We ran ωB97M-V/SMD//B3LYP-D4 with no outer waters on [Ru(C2H4NO2)2(H2O)2] in aqueous solution (octahedral, singlet, ligand bound by 2 amine N and 2 carboxyl O; ligand, in any protonation state: glycinate) and found that its Ru IAO atomic charge is 0.79 e, its mean intrinsic atomic orbital charge per glycinate ligand is -0.54 e, its mean q_IAO per H₂O ligand is 0.14 e and its net atomic charge of the most positive H from IAO population analysis is 0.431 e. When the Ru(SO4)2(OH)(H2O)3²⁻ ion in water solution (octahedral, doublet, ligand bound by 2 sulfuryl O; ligand, in any protonation state: sulfate) is calculated with ωB97M-V/SMD//B3LYP-D4 with no outer waters, the Ru IAO atomic charge is 1.30 e, the mean IAO group charge of a coordinated SO4 unit is -1.53 e, the mean q_IAO per H₂O ligand is 0.09 e, the q_IAO(OH ligand) is -0.51 e, the net atomic charge of the most positive H from IAO population analysis is 0.434 e and the spin population at the Ru center is 0.86.